compound & system & theory & thickness t measured between outermost atomic centres [angstrom] & average displacement of first-nearest-neighbor atoms away from the defect site [angstrom] & largest displacement of a host atom [angstrom] \\
\hline
GeSb₂Te₄ & point defect v_Te (q = 0) (next to 6 Sb) in a sheet, cell size N_atoms = 28 & GGA-PBE & 11.22 & -0.124 & 0.547 \\